Computed values

transition-state theory on rev-vdW-DF2//r2SCAN+rVV10 run on H/Si(110) at a coverage of one H on every top-layer Si atom, etch step (*Si)(*SiH)2Si(OH) + HF(g) → (*Si)(*SiH)SiF(OH) + *SiH2 (HF breaking the Si-Si chain bond), 1.25 nm² cell (remark: r2SCAN+rVV10 missed its lab check on barriers) finished: log10 of the reaction rate per free site in s⁻¹ from the gas phase at 1 Torr and 25 °C = -18.6, log10 of the reaction rate per free site in s⁻¹ from the gas phase at 1 Torr and 250 °C = -9.5, log10 of the reaction rate per free site in s⁻¹ from the gas phase at 1 Torr and 600 °C = -4.5, log10 of the rate constant in s⁻¹ for passage from the adsorbed state through the TS at 25 °C = -15.8, log10 of the rate constant in s⁻¹ for passage from the adsorbed state through the TS at 250 °C = -4.0, log10 of the rate constant in s⁻¹ for passage from the adsorbed state through the TS at 600 °C = 2.4